r²SCAN run on Ca5P8 (C2/m), (010) surface, ending in Ca over Ca and 2 P finished: outward displacement of the outermost Ca atoms relative to the slab centre = -0.20 Å
r²SCAN run on cubic YMgNi₄ (F4̄3m), (100) face, terminated by a half layer of Mg over 2 Ni finished: outward displacement of the outermost Mg atoms relative to the slab centre = -0.05 Å
r²SCAN run on YZr4N4 (I4/m), (100) surface, ending in half a plane of Y over ZrN finished: outward displacement of the outermost Y atoms relative to the slab centre = 0.10 Å
r2SCAN+rVV10 run on CuSeO4·5H2O (P-1), (011) surface, ending in O (out of OH2) over 2 H (out of OH2) and H finished: outward displacement of the outermost O atoms relative to the slab centre = -0.22 Å
r²SCAN run on ScGa2 (Imma), (001) surface, ending in Sc over 2 Ga finished: outward displacement of the outermost Sc atoms relative to the slab centre = -0.25 Å
r²SCAN run on rhombohedral Ca₃Pd₂ (R3̄), (101̄0) face, terminated by Ca₂Pd over Pd finished: outward displacement of the outermost Ca atoms relative to the slab centre = -0.10 Å, outward displacement of the outermost Pd atoms relative to the slab centre = -0.54 Å
r²SCAN run on BaSi2O5 (C2/c), (100) surface, ending in half a plane of O over half a plane of SiO, half a plane of SiO, half a plane of O and O finished: outward displacement of the outermost O atoms relative to the slab centre = -0.70 Å
r²SCAN run on orthorhombic HgBeS₂ (Pna2₁), (010) face, terminated by S over HgBe finished: outward displacement of the outermost S atoms relative to the slab centre = 0.08 Å
r²SCAN run on tetragonal CaZn₂Al₂ (I4/mmm), (101) face, terminated by a half layer of Ca over Al finished: outward displacement of the outermost Ca atoms relative to the slab centre = -0.22 Å
r²SCAN run on cubic ScNi (Pm3̄m), (110) face, terminated by ScNi over ScNi finished: outward displacement of the outermost Ni atoms relative to the slab centre = -0.27 Å, outward displacement of the outermost Sc atoms relative to the slab centre = 0.04 Å
r²SCAN run on orthorhombic CaMgGe (Pnma), (101) face, terminated by CaGe over Ca finished: outward displacement of the outermost Ca atoms relative to the slab centre = 0.10 Å, outward displacement of the outermost Ge atoms relative to the slab centre = -0.10 Å
r2SCAN+rVV10 run on orthorhombic PbYb₂S₄ (Pnma), (102) face, terminated by Pb₂S over S finished: outward displacement of the outermost S atoms relative to the slab centre = 0.10 Å